DFT results

| crystal | case | method | remark | stable charge across the gap of amorphous InGa3Zn2O8 [e] |
|---|---|---|---|---|
| near-interface Sc_Al in an a-Al2O3/a-InGa3Zn2O8 stack | layer: amorphous InGa3Zn2O8, distance from interface 1: 0.1 Å, bonded atoms: 5 O | DFT-HSE06 | one site in one model; shallow levels aren't counted | 0.00 |
| C on O's site with added H near the interface of amorphous HfO2 on amorphous InGa3Zn2O8 | 1.9 Å into the amorphous InGa3Zn2O8 from interface 1 | DFT-r2SCAN | one site in one model; shallow levels aren't counted; the passivant doesn't stay bonded at the defect; includes a wider rearrangement of the stack | 7 |